DFT results

MACE-MPA-0 (machine-learned potential) run on Co1 Fe1 Mn1 (P3m1), +1.6% [112̄0] uniaxial strain finished: energy relative to the unstrained cell = 1.485 meV/atom, uniaxial stress, positive in tension = 2.574 GPa
AM05 run on Sn (Pm-3m) (remark: doubtful) finished: density of states within about 0.2 eV of the Fermi level = 0.570 states/eV per atom, mean Fermi velocity = 13.48 10⁵ m/s
PBE run on Hf3Zr2C5 (R-3m), +2% uniaxial strain along [0001], other dimensions held finished: calculated band gap = 0.00 eV
PBEsol run on SnZnSe2 (R-3m) finished: formation energy = -0.40 eV/atom